Computed values

MnPd2Al4 (space group R-3m) (spins alternating (0001) planes) was studied in DFT-PBEsol, where its computed VBM–CBM gap equals 0.00 eV.
monoclinic Pb<sub>2</sub>GeCl<sub>6</sub> (space group C2/m, monoclinic) (using the Pb<sub>2</sub>GeBr<sub>6</sub> cell parameters) was studied in MGGAC, where its computed VBM–CBM gap equals 2.82 eV.
tetragonal Y<sub>2</sub>Pt<sub>4</sub>ZnGa<sub>3</sub> (space group P-4m2, tetragonal) (uniaxial strain ε = -3.6% along [110]) was studied in mBEEF, where its computed VBM–CBM gap equals 0.00 eV.
rhombohedral Li<sub>5</sub>HF<sub>4</sub> (space group R-3m, rhombohedral) (biaxial ε<sub>∥</sub> = +1.5%, (0001) plane) was studied in DFT-PBEsol, where its computed VBM–CBM gap equals 5.06 eV.
Within hybrid DFT (HSE06), trigonal Cr<sub>2</sub>PdTe<sub>6</sub> (space group P-31m, trigonal) (uniaxial strain ε = +1% along [11-20]) is found to have a computed VBM–CBM gap of 0.00 eV.
Within DFT-PBEsol, monoclinic Hf<sub>2</sub>PtNiSi<sub>4</sub> (space group Pm, monoclinic) (+1.5% equibiaxial strain in (001), other strain components zero) is found to have a computed VBM–CBM gap of 0.00 eV.
Within evGW0@r²SCAN, monoclinic RbNaAg<sub>2</sub>Se<sub>2</sub> (space group C2/m, monoclinic) is found to have a computed VBM–CBM gap of 3.63 eV.
Within TM, tetragonal Nb<sub>5</sub>MoCo<sub>4</sub> (space group P4/mmm, tetragonal) (biaxial ε<sub>∥</sub> = -1%, (001) plane) is found to have a computed VBM–CBM gap of 0.00 eV.
cubic RhPtNiGa (space group F-43m, cubic) was studied in hybrid DFT (HSE06), where its computed VBM–CBM gap equals 0.00 eV.
Within hybrid DFT (HSE06), MgLa2Cu3Al4 (space group P-4m2) (-2.4% biaxial strain in the (100) plane) is found to have a computed VBM–CBM gap of 0.00 eV.
Within GW (G0W0@PBE), trigonal Al<sub>4</sub>Se<sub>3</sub>S (space group P3m1, trigonal) is found to have a computed VBM–CBM gap of 2.20 eV.
rhombohedral HfNb<sub>3</sub>O<sub>6</sub> (space group R-3, rhombohedral) was studied in OFR2, where its computed VBM–CBM gap equals 1.10 eV.
tetragonal Ni<sub>6</sub>CuAgGa<sub>4</sub> (space group I4/mmm, tetragonal) (biaxial ε<sub>∥</sub> = +3%, (100) plane) was studied in hybrid DFT (HSE06), where its computed VBM–CBM gap equals 0.00 eV.
tetragonal Ca<sub>2</sub>AuCu<sub>4</sub>As<sub>3</sub> (space group P-4m2, tetragonal) (biaxial ε<sub>∥</sub> = -1.2%, (001) plane) was studied in DFT (r2SCAN), where its computed VBM–CBM gap equals 0.00 eV.
Within HSE06+D3, monoclinic SBr<sub>3</sub> (space group Cm, monoclinic) is found to have a computed VBM–CBM gap of 2.28 eV.
orthorhombic Pb<sub>2</sub>Zn<sub>2</sub>S<sub>3</sub>Te (space group Amm2, orthorhombic) (external pressure of 1 GPa) was studied in hybrid DFT (HSE06), where its computed VBM–CBM gap equals 0.88 eV.
orthorhombic Pb<sub>2</sub>ZnS<sub>3</sub> (space group Amm2, orthorhombic) was studied in hybrid DFT (HSE06), where its computed VBM–CBM gap equals 1.12 eV.
tetragonal Ti<sub>4</sub>O<sub>5</sub> (space group I4/m, tetragonal) (biaxial ε<sub>∥</sub> = +2%, (100) plane) was studied in hybrid DFT (HSE06), where its computed VBM–CBM gap equals 0.00 eV.
Within PBEsol+SOC, tetragonal GdMn<sub>2</sub>Si<sub>2</sub> (space group I4/mmm, tetragonal) (biaxial ε<sub>∥</sub> = +0.8%, (001) plane) is found to have a computed VBM–CBM gap of 0.00 eV.
orthorhombic Y<sub>3</sub>Cu<sub>4</sub>Ge<sub>4</sub> (space group Immm, orthorhombic) (uniaxial strain ε = +1.5% along [001]) was studied in hybrid DFT (HSE06), where its computed VBM–CBM gap equals 0.00 eV.
Within HSE06+D3(BJ), monoclinic C<sub>6</sub>H<sub>9</sub>N<sub>3</sub>S<sub>2</sub> (space group P2<sub>1</sub>, monoclinic) is found to have a computed VBM–CBM gap of 2.65 eV.
rhombohedral La<sub>2</sub>NiAlO<sub>6</sub> (space group R-3, rhombohedral) ((10-11)-layered antiferromagnetic order) was studied in hybrid DFT (HSE06), where its computed VBM–CBM gap equals 2.24 eV.
Within evGW0@PBEsol, rhombohedral YSiO (space group R-3m, rhombohedral) is found to have a computed VBM–CBM gap of 1.13 eV.
Within hybrid DFT (HSE06), rhombohedral PbB<sub>2</sub>HfO<sub>6</sub> (space group R-3, rhombohedral) is found to have a computed VBM–CBM gap of 5.66 eV.
tetragonal NaAg<sub>2</sub>PS<sub>4</sub> (space group I-42m, tetragonal) was studied in r²SCAN+D3(BJ), where its computed VBM–CBM gap equals 2.12 eV.
y-YPS was studied in DD-r²SCANH, where its computed VBM–CBM gap equals 8.62 eV.
Within optB88-vdW, Pd7Ge (space group Fm-3m) (+2.4% biaxial strain in the (001) plane) is found to have a computed VBM–CBM gap of 0.00 eV.
Within r²SCAN0, Rb2CdGeSe4 (space group I-4) (+3% shear strain between [100] and [001]) is found to have a computed VBM–CBM gap of 3.38 eV.
Within DSH, trigonal Ca<sub>2</sub>SeF<sub>2</sub> (space group P-3m1, trigonal) is found to have a computed VBM–CBM gap of 5.06 eV.
Within DFT-PBEsol, Li2MgSnS4 (space group I-4) (on the lattice of Li2MgGeS4) is found to have a computed VBM–CBM gap of 2.48 eV.
HRhS2 (space group Pmn21) was studied in sX-LDA (remark: doubtful: the k-points may have missed a band edge, or a crossing of bands), where its computed VBM–CBM gap equals 1.37 eV.
Within HSE06@PBE, BaSrZr2O6 (space group Pmma) (Pmma order with 67% unlike pairs) is found to have a computed VBM–CBM gap of 5.27 eV.